Task: estimate the transition-state theory on HSE06-D3(BJ)//r2SCAN+rVV10 result for HfCl4 adsorbed on a full inhibitor layer of butanethiol (bound by BuSH + NH2* → C4H9S* + NH3; 3.8 per nm²) on aminated monoclinic HfO2(001), with 3.8 bridging NH2 and 3.8 bridging OH per nm² (1.06 nm² cell) (remark: not checked against measurements; the slab has a lower form; with estimated vibrations).
Answer: log10 of the molecular desorption rate constant in s⁻¹ at 150 °C 12.5

Q: What does optB88-vdW//r2SCAN+rVV10 give for the reaction SiH2(NEt2)2 → SiH2(NEt2)* + NEt2* (SiH2(NEt2)2 = bis(diethylamino)silane) at a full inhibitor layer of butanethiol (bound by BuSH → C4H9S* + ½ H2; 6.1 per nm²) on bare W(110) surface (1.48 nm² supercell) (remark: not checked against measurements; from a constrained structure, not a true saddle; the inhibitors move aside, over an unknown barrier)?
A: The transition-state energy referenced to the reactants at infinite separation is 8.87 eV, the activation barrier relative to the adsorbed state is 9.53 eV and the TS energy on the inhibited surface relative to that on the uninhibited surface, each at its best site is 11.89 eV.

Task: estimate the transition-state theory on optB88-vdW//r2SCAN+rVV10 result for Co(CO)3(NO) adsorbed on a full inhibitor layer of (dimethylamino)trimethylsilane (bound by SiMe3(NMe2) → SiC5H14N* + ½ H2; 1.9 per nm²) on bare Ru(0001) (1.57 nm² cell) (remark: not checked against measurements; it binds more strongly between the inhibitors; with estimated vibrations).
Answer: log10 of the molecular desorption rate constant in s⁻¹ at 150 °C 12.2

Task: estimate the r2SCAN+rVV10 result for the reaction [C2H5S2]* + MoCl5 → Cl* + [C2H5S2]MoCl4* at a full inhibitor layer of 1,2-ethanedithiol (bound by ethanedithiol → C2H5S2* + ½ H2; 3.4 per nm²), less one molecule per cell, on TiN (100), bare (1.78 nm² supercell) (remark: not checked against measurements; in the adsorbed product the ligand only bridges to the surface; other bonds change too; the reference layer relaxed to a lower form).
Answer: energy of the adsorbed products relative to the separated reactants -4.21 eV